formula; symmetry; system; method; result
Ba2RhBiN; P4/mmm; N-site O (ON), 1 out of 6; MACE-MPA-0 (machine-learned potential); energy of substitution -2.85 eV
Cs2TeCl4Br2; I4/mmm; (100)-oriented surface, film thickness 11.3 Å; HSE06; "mean nearest-neighbor separation 2.830 angstrom; height difference between the highest and lowest nuclei in the film 11.25 angstrom; minimum distance between any two atoms 2.497 angstrom"
Y2RhAl8; P4/mmm; Zn substituting for Al (site 3 of 3), 12.5% Zn; LDA; DOS within ~0.4 eV of E_F 0.289 states/eV per atom
ScGe3; Cmcm; neutral Sc vacancy (VSc), 32 atoms/cell; HSE06; DOS within ~0.4 eV of E_F 0.326 states/eV per atom